Calculated properties

[r²SCAN] YRhIn₄Ga (P4/mmm, #123): interband ε2 (3 eV) = 13, interband ε2 (5 eV) = 6.6
[r²SCAN] CaLa₂GeN (P4/mmm, #123): interband ε2 (3 eV) = 13, interband ε2 (5 eV) = 8.1
[r²SCAN] BaCu₄F₁₂ (Im3̄m, #229): interband ε2 (0.5 eV) = 0.64, interband ε2 (0.75 eV) = 0.31, interband ε2 (1 eV) = 0.19, interband ε2 (1.25 eV) = 1.3, interband ε2 (1.5 eV) = 4.7, interband ε2 (2 eV) = 2.3
[r²SCAN] Ta4VRu5 (P4/mmm): interband ε2 (3 eV) = 29, interband ε2 (5 eV) = 15
[r2SCAN+rVV10] Y8PtGe3Te4 (R-3m): interband ε2 (3 eV) = 10, interband ε2 (5 eV) = 9.6
[r²SCAN] MgNiIr₂ (Cm, #8): interband ε2 (3 eV) = 16, interband ε2 (5 eV) = 6.4
[r²SCAN] Sc2Pd9Sb (P4/mmm): interband ε2 (3 eV) = 15, interband ε2 (5 eV) = 7.7
[r²SCAN] Sr₂Cu₃ZnGa₄ (P4̄m2, #115): interband ε2 (0.5 eV) = 50, interband ε2 (0.75 eV) = 31, interband ε2 (1 eV) = 30, interband ε2 (1.25 eV) = 22, interband ε2 (1.5 eV) = 23, interband ε2 (2 eV) = 13